DFT results

Crystal	Space group	Case	experiment	Method	Remark	CBM effective mass [m0]
Ag3 Al2 In1 Se6	I-42d, #122	-	-	DFT (PBEsol)	-	0.09
C4 F6	R-3m, #166	under an applied pressure of 4.5 GPa	-	r2SCAN+D4	doubtful	3.42
Cs2TlCl5	I4mm	-0.75% uniaxial strain along [110]	-	LAK	-	0.64
Al2 Ga1 In1 O6	Cm, #8	-	-	r2SCAN+D3(BJ)	-	0.31
Ag1 K5 O2 Se1	P4/mmm, #123	uniaxial strain ∥ [001]: +1%	-	hybrid DFT (HSE06)	-	0.57
MgCdC2N4	R-3m	-	-	DFT (PBEsol)	-	0.87
Hg1 Mg4 S3 Se2	Imm2, #44	-	-	DFT (PBEsol)	-	0.21
Ba4 I5 Sb1	Immm, #71	-	-	DFT (r2SCAN)	-	0.47
RaMnTeO6	P312	-	-	DFT (PBEsol)	-	0.85
BaSn2Te3	P-3m1	P3m1 order with 33% unlike pairs	-	GLLB-SC	-	0.28
Cd1 F6 Mg1 Tl2	P4/mmm, #123	under an applied pressure of 12 GPa	-	DFT (r2SCAN)	-	0.42
Li1 O6 Sc1 Ti2	R3, #146	-	-	DFT (r2SCAN)	-	1.66
Co1 H6 K1 Pb1	Cm, #8	-	-	optB86b-vdW	doubtful	0.85
NiTa2O6	Cmmm	-	-	PBEsol+U	not the ground state; doubtful	0.83
hexagonal ZnSe	-	uniaxial strain ∥ [11-20]: -3%	unstrained ZnSe (zincblende, F-43m): electron mass = 0.14 m_e	SOGGA11	-	0.14
Ca1 P1 Te1 Y1	R3m, #160	-	-	hybrid DFT (HSE06)	-	0.31